Calculated properties

According to r2SCAN+rVV10 with HSE06 band edges, R-3m Sb2Te3(0001) on P21/m HfS3(001) has a barrier height for holes going from Sb2Te3 to HfS3 of 1.63 eV and a barrier height for electrons going from HfS3 to Sb2Te3 of -0.0926 eV.

At the r2SCAN+rVV10 with HSE06 band edges level, I41/a SrAu2O4(110) on I-42d CuGaSe2(110) shows a barrier height for holes going from SrAu2O4 to CuGaSe2 of -1.48 eV and a barrier height for electrons going from CuGaSe2 to SrAu2O4 of 0.282 eV.

According to r2SCAN+rVV10 with HSE06 band edges, orthorhombic ZnSiN2(010) on a cubic HfO2(110) substrate has a barrier height for holes going from ZnSiN2 to HfO2 of 1.72 eV and a barrier height for electrons going from HfO2 to ZnSiN2 of 1.17 eV.

According to r2SCAN+rVV10 with HSE06 band edges, Pmmn CrSBr(001) on Pm-3m BaSnO3(110) has a barrier height for holes going from CrSBr to BaSnO3 of 0.729 eV and a barrier height for electrons going from BaSnO3 to CrSBr of -0.122 eV.

At the r2SCAN+rVV10 with HSE06 band edges level, trigonal CaMg2As2(0001) on a cubic Xe(111) substrate, fit 2 shows a barrier height for holes going from CaMg2As2 to Xe of 4.38 eV and a barrier height for electrons going from Xe to CaMg2As2 of -0.748 eV.

At the r2SCAN+rVV10 with HSE06 band edges level, orthorhombic Y3TaO7(110) on a cubic CeO2(111) substrate shows a barrier height for holes going from Y3TaO7 to CeO2 of -0.196 eV and a barrier height for electrons going from CeO2 to Y3TaO7 of 1.39 eV.

According to r2SCAN+rVV10 with HSE06 band edges, P63/mmc WS2(0001) on Pbcm TlF(001) has a barrier height for holes going from WS2 to TlF of 1.03 eV and a barrier height for electrons going from TlF to WS2 of -0.961 eV.

According to r2SCAN+rVV10 with HSE06 band edges, cubic BN(110) on a monoclinic HfZrO4(10-2) [ferroelectric hafnia (210)] substrate, fit 2 has a barrier height for holes going from BN to HfZrO4 of 1.04 eV and a barrier height for electrons going from HfZrO4 to BN of 1.11 eV.

At the r2SCAN+rVV10 with HSE06 band edges level, triclinic Ca2V2O7(101) on an orthorhombic Ag2BaSnS4(001) substrate shows a barrier height for holes going from Ca2V2O7 to Ag2BaSnS4 of -3.27 eV and a barrier height for electrons going from Ag2BaSnS4 to Ca2V2O7 of -0.0835 eV.

At the r2SCAN+rVV10 with HSE06 band edges level, skutterudite IrAs3(110) on a cuprite Cu2O(110) substrate shows a barrier height for holes going from IrAs3 to Cu2O of 1.28 eV and a barrier height for electrons going from Cu2O to IrAs3 of 0.0586 eV.

According to r2SCAN+rVV10 with HSE06 band edges, orthorhombic K2SO4(001) on a monoclinic TaON(11-1) substrate has a barrier height for holes going from K2SO4 to TaON of -1.44 eV and a barrier height for electrons going from TaON to K2SO4 of 3.07 eV.

At the r2SCAN+rVV10 with HSE06 band edges level, C2/c Y2MoO6(100) on Fm-3m CeO2(110) shows a barrier height for holes going from Y2MoO6 to CeO2 of 0.766 eV and a barrier height for electrons going from CeO2 to Y2MoO6 of 0.619 eV.

According to r2SCAN+rVV10 with HSE06 band edges, hexagonal YCuO2(11-22) on a cubic ZnTe(100) substrate has a barrier height for holes going from YCuO2 to ZnTe of -1.31 eV and a barrier height for electrons going from ZnTe to YCuO2 of 0.588 eV.

At the r2SCAN+rVV10 with HSE06 band edges level, rhombohedral NaHF2(01-12) on a tetragonal SnO2(100) substrate shows a barrier height for holes going from NaHF2 to SnO2 of -3.83 eV and a barrier height for electrons going from SnO2 to NaHF2 of 2.73 eV.

At the r2SCAN+rVV10 with HSE06 band edges level, cubic VFeSb(110) on a tetragonal SnO2(100) substrate shows a barrier height for holes going from VFeSb to SnO2 of 2.77 eV and a barrier height for electrons going from SnO2 to VFeSb of 1.36 eV.

According to r2SCAN+rVV10 with HSE06 band edges, trigonal ZrS2(0001) on a cubic SrTe(100) substrate has a barrier height for holes going from ZrS2 to SrTe of -1.71 eV and a barrier height for electrons going from SrTe to ZrS2 of -2.24 eV.

At the r2SCAN+rVV10 with HSE06 band edges level, hexagonal BN(0001) on a rhombohedral ZnTiO3(0001) substrate shows a barrier height for holes going from BN to ZnTiO3 of -0.502 eV and a barrier height for electrons going from ZnTiO3 to BN of 0.254 eV.

At the r2SCAN+rVV10 with HSE06 band edges level, antifluorite K2S(110) on a trigonal SiO2(10-10) substrate shows a barrier height for holes going from K2S to SiO2 of 3.47 eV and a barrier height for electrons going from SiO2 to K2S of -1.04 eV.

According to r2SCAN+rVV10 with HSE06 band edges, rhombohedral IrF3(0001) on a hexagonal MoTe2(0001) substrate has a barrier height for holes going from IrF3 to MoTe2 of -0.378 eV and a barrier height for electrons going from MoTe2 to IrF3 of 1.64 eV.

At the r2SCAN+rVV10 with HSE06 band edges level, hexagonal WSe2(0001) on a cubic ZnGa2O4(111) substrate shows a barrier height for holes going from WSe2 to ZnGa2O4 of 0.324 eV and a barrier height for electrons going from ZnGa2O4 to WSe2 of -2.68 eV.

According to r2SCAN+rVV10 with HSE06 band edges, tetragonal Ca2ZnN2(001) on a cubic BN(110) substrate, fit 2 has a barrier height for holes going from Ca2ZnN2 to BN of 3.87 eV and a barrier height for electrons going from BN to Ca2ZnN2 of -0.326 eV.

At the r2SCAN+rVV10 with HSE06 band edges level, tetragonal InGaP2(100) [zincblende (110)] on a zircon-type CaCrO4(101) substrate shows a barrier height for holes going from InGaP2 to CaCrO4 of 2.90 eV and a barrier height for electrons going from CaCrO4 to InGaP2 of 1.12 eV.

At the r2SCAN+rVV10 with HSE06 band edges level, benitoite-type BaTiSi3O9(0001) on a cubic PbS(110) substrate shows a barrier height for holes going from BaTiSi3O9 to PbS of -3.34 eV and a barrier height for electrons going from PbS to BaTiSi3O9 of 1.28 eV.

At the r2SCAN+rVV10 with HSE06 band edges level, rhombohedral NaTmS2(0001) on a hexagonal YCuO2(10-10) substrate (remark: 4f levels left out) shows a barrier height for holes going from NaTmS2 to YCuO2 of 1.55 eV and a barrier height for electrons going from YCuO2 to NaTmS2 of 0.788 eV.

According to r2SCAN+rVV10 with HSE06 band edges, Fm-3m CaO(100) on Cmcm CsCuO(100) has a barrier height for holes going from CaO to CsCuO of -1.27 eV and a barrier height for electrons going from CsCuO to CaO of 1.85 eV.

At the r2SCAN+rVV10 with HSE06 band edges level, orthorhombic La4O4Se3(100) on a cubic LiI(100) substrate shows a barrier height for holes going from La4O4Se3 to LiI of 0.920 eV and a barrier height for electrons going from LiI to La4O4Se3 of -1.81 eV.

According to r2SCAN+rVV10 with HSE06 band edges, trigonal BaMg2As2(0001) on a B1 KF(100) substrate has a barrier height for holes going from BaMg2As2 to KF of 6.66 eV and a barrier height for electrons going from KF to BaMg2As2 of -0.162 eV.

At the r2SCAN+rVV10 with HSE06 band edges level, rhombohedral Bi2Te3(0001) on a hexagonal LaSeF(10-12) substrate, fit 2 shows a barrier height for holes going from Bi2Te3 to LaSeF of 0.0190 eV and a barrier height for electrons going from LaSeF to Bi2Te3 of -2.17 eV.

According to r2SCAN+rVV10 with HSE06 band edges, P63/mmc MoSe2(0001) on Pna21 CdP2(110) has a barrier height for holes going from MoSe2 to CdP2 of -0.377 eV and a barrier height for electrons going from CdP2 to MoSe2 of -1.09 eV.

According to r2SCAN+rVV10 with HSE06 band edges, ReO3-type ScF3(110) on a trigonal SiO2(01-11) substrate has a barrier height for holes going from ScF3 to SiO2 of -2.09 eV and a barrier height for electrons going from SiO2 to ScF3 of -1.17 eV.

At the r2SCAN+rVV10 with HSE06 band edges level, tetragonal TlInSe2(211) on a B1 MgO(100) substrate shows a barrier height for holes going from TlInSe2 to MgO of 2.25 eV and a barrier height for electrons going from MgO to TlInSe2 of -3.50 eV.

According to r2SCAN+rVV10 with HSE06 band edges, rhombohedral Ba2NF(10-14) on a L-Mg2NF(001) substrate has a barrier height for holes going from Ba2NF to Mg2NF of 0.728 eV and a barrier height for electrons going from Mg2NF to Ba2NF of -1.11 eV.